Simulation summary

formula	symmetry	system	functional	remark	result	experiment
yttrium scandium indium nitride YScInN3	P3m1	(11-20) slab, 10.0 Å thick	GGA-PBE	-	E_vac − E_VBM 3.40 eV	-
gamma-zinc dichloride	-	2D sheet, layer count 5	HSE06@PBE	-	E_vac − E_VBM 8.74 eV	-
RuPt4	Immm	-	PET-OMat-S (machine-learned potential)	-	polycrystalline shear modulus in the Voigt-Reuss-Hill approximation 90.25 GPa; Young's modulus (Voigt–Reuss–Hill average) 241.6 GPa	-
GeSb2SeTe3	-	neutral Se vacancy defect in a sheet, 28-atom cell, μi = μi(pure element)	GGA-PBE	doubtful: it includes the strain energy of another functional's geometry	formation enthalpy 1.48 eV	-
RuTi intermetallic	-	(110) slab, thickness ~9 Å, Nb replacing the outermost Ti atoms	GGA-PBEsol	-	electron work function 4.60 eV	-
Ge2HfN4	R3m	neutral Ge antisite on the Hf site (6-fold site), simulation box of 28 atoms	GGA-PBEsol	-	average outward displacement of the defect's nearest neighbors -0.114 Å; maximum atomic displacement in the host lattice 0.124 Å	-
cadmium mercury zinc sulfide CdHgZn2S4	P3m1	(11-20) slab, 8.0 Å thick	GGA-PBE	-	surface energy per unit area 0.23 J/m^2	-
Au	Fm-3m	(111) surface, 7.1 Å film	GGA-PBEsol	-	electron work function 5.26 eV	work function 5.26 eV (fcc, single crystal, (111) face)